Compound; Symmetry; Method; Result
Sc2CoRhGa4; Amm2, no. 38; r²SCAN; "plasma frequency ωp 3.19 eV; root mean square (RMS) electron velocity on the Fermi surface 3.40 ×10⁵ m/s; resistivity–mean free path product (ρλ) 17.6 ×10⁻¹⁶ Ω m²; smallest principal plasma frequency 2.82 eV; max. plasma freq. 3.66 eV; best-axis ρλ 13.4 ×10⁻¹⁶ Ω m²"
AlSn4Sb5; R3m, no. 160; r2SCAN+rVV10; "hydrostatic pressure coefficient of the energy gap -307 meV/GPa; calculated volume deformation potential of the band gap aV 5.34 eV; calculated derivative of the smallest direct gap with respect to ln V 1.20 eV; hydrostatic bulk modulus 17.4 GPa"
Lu2FeC4; Ibam, no. 72; r²SCAN; "5d orbital population per Lu atom (occupied states) 2.0; occupied Lu 5d band center relative to the Fermi level -4.30 eV; 4f orbital population per Lu atom (occupied states) 14; occupied Lu 4f band center relative to the Fermi level -4.65 eV; 3d orbital population per Fe atom (occupied states) 6.8; occupied Fe 3d band center relative to the Fermi level -2.27 eV"
Sc3As2Te; I4/mmm, no. 139; r²SCAN; interband ε2 averaged over 800–2500 nm 4.3